Calculated properties

Calculations on BaO6SrTi2 (Pmm2, orthorhombic) (superlattice with 1/1 periodicity) with DFT (LDA) (remark: doubtful) yield a hole mass (harmonic mean over directions) of 1.246 m_e.

With DFT (LDA), we obtain for ordered Al0.5Ga0.5N (P3m1, trigonal) (superlattice with 2/2 periodicity) a hole mass (harmonic mean over directions) of 0.657 m_e.

Calculations on Ba2OTe (P4/nmm, tetragonal) with DFT-HSE06 yield a hole mass (harmonic mean over directions) of 0.552 m_e.

With DFT-r2SCAN, we obtain for AsPSiZn (I212121, orthorhombic) (superlattice with 1/1 periodicity) a hole mass (harmonic mean over directions) of 0.261 m_e.

Calculations on Mg2N3P (Cmc21, orthorhombic) with N12 yield a hole mass (harmonic mean over directions) of 1.209 m_e.

With MS-PBEl, we obtain for CaMo2O8Sr (I-4, tetragonal) (superlattice with 1/1 periodicity) (remark: doubtful) a hole mass (harmonic mean over directions) of 2.400 m_e.

Calculations on CaGeMgN4Si (I-4, tetragonal) (superlattice with 1/1 periodicity) with optPBE-vdW yield a hole mass (harmonic mean over directions) of 1.358 m_e.

Calculations on As2CCsK (Cm, monoclinic) (superlattice with 1/1 periodicity) with r2SCAN+D3(BJ) (remark: doubtful) yield a hole mass (harmonic mean over directions) of 1.194 m_e.